Hf7N in #148, (3-2-12) slab by r2SCAN meta-GGA -> electron work function 3.77 eV
Y5Ge2O12 in #12, (1 1 -2) slab by r2SCAN meta-GGA -> adsorption energy of intact H2 (r²SCAN) -0.12 eV
Ca2LaGa4 in Immm, (001) surface by RPBE -> RPBE E_ads(NH3, molecular) -0.56 eV
RbScO2 in #194 by an optimally tuned hybrid with spin-orbit coupling -> computed band gap E_g 5.94 eV
Cs2TaI6 in Fm-3m by HSE06 hybrid DFT -> computed band gap E_g 1.00 eV
YIn(AsO4)2 in #119 by r2SCAN meta-GGA -> magnetic moment 0.00 μB per atom
Ba7La16Cu4Pt4SnO40 in #1 by r2SCAN+U -> computed band gap E_g 1.59 eV
calcium tungstate (CaWO4) in #13 by r2SCAN meta-GGA -> E_ST(h⁺) 0.811 eV, self-trapped hole level depth 2.15 eV
Ca3InSn3 in C2/m by r2SCAN+rVV10 -> magnetic moment 0.00 μB per atom
Pd6Al5 in #71 by r2SCAN meta-GGA -> enthalpy of formation -0.82 eV per atom
perovskite DyVO3 by r2SCAN+U -> mass density 7.77 g/cm³
AgP3Se6 in R3 by r2SCAN+D4 -> enthalpy of formation -0.08 eV per atom